Calculated properties

Compound	Symmetry	Theory	Mass density [g/cm3]	Formation energy ΔEcp relative to the most competing phases [meV atom⁻¹]	Cohesive energy (E_coh) [eV per atom]	Electronic density of states at the Fermi level N(EF) [per eV per atom]
Mn2Pt5Ga	Pbam, orthorhombic	r2SCAN	16.14	-27	5.37	0.36